Computed values

crystal; space group; functional; remark; formation energy [eV per atom]
CsIF6; R-3m; DFT (PBEsol); -; -2.02
Ag4Br3I; I-42m; r²SCAN+D3(BJ)-ATM; doubtful: it includes the strain energy of another functional's geometry; -0.51
GePb2SiC3Sn; P1; r2SCAN meta-GGA; -; 0.79
Ca4SSe3; P4/mmm; PET-OMAD-S (machine-learned potential); -; -2.09